DFT results

Formula; Space group; Case; Theory; Remark; Result
rhombohedral Ga2PSb; R3m, No. 160; -; r²SCAN; -; average volume per atom 24.4 A^3/atom
orthorhombic Ga2Al3PAs4; Imm2, No. 44; under an applied pressure of 1 GPa; HSE; without LO-TO splitting; highest optical phonon frequency at Γ 434 1/cm